HSE06 ΔSCF gives a Si atom (bonded to 3 Si at 2.34 to 2.40 Å; 3.5 Å from the defect's centre; 7.6 Å into the Si from the interface) at a Si vacancy (charge -1; spin moment 1 μB; 7.7 Å into the Si from the interface) in a stack of SiO2/Si(001) interface at a compressive biaxial strain of 1.5% (remark: atoms' shifts narrowly missed their lab check; one small model of the interface; the mean of any spin-split line; the frozen core made Si's shifts 12% too large in test molecules; not converged with the cell's size) a core-level Si 2p binding-energy shift (relative to the same atom without the defect) of -0.74 eV.
r2SCAN ΔSCF on HSE06 geometries predicts that a Si atom (bonded to 3 C at 1.89 to 1.94 Å and 1 Si at 2.43 Å; 1.5 Å from the defect's centre; 0.7 Å into the 4H-SiC from the interface) at an O vacancy (charge 0; 0.6 Å into the amorphous SiO2 from the interface) in a stack of SiO2 film on (11-20)-oriented 4H-SiC (remark: atoms' shifts narrowly missed their lab check; one small model of the interface; the frozen core made Si's shifts 12% too large in test molecules) has a core-level Si 2p binding-energy shift (relative to the same atom without the defect) of -0.67 eV.
r2SCAN ΔSCF on HSE06 geometries predicts that a Si atom (bonded to 1 O at 1.64 Å, 2 Si at 2.33 to 2.35 Å and 1 Ge at 2.39 Å; bonded to the added O; 1.0 Å into the Si0.75Ge0.25 from the interface) at a Si dangling bond (backed by two Si and one Ge, a model of the Pb1 centre) with added OH (charge 0; 0.2 Å into the amorphous SiO2 from the interface) in a stack of SiO2 on Si0.75Ge0.25(001) strained to Si (remark: atoms' shifts narrowly missed their lab check; one small model of the interface; the alloy is an ordered stand-in; the frozen core made Si's shifts 12% too large in test molecules) has a core-level Si 2p binding-energy shift (relative to the same atom without the defect) of 0.68 eV.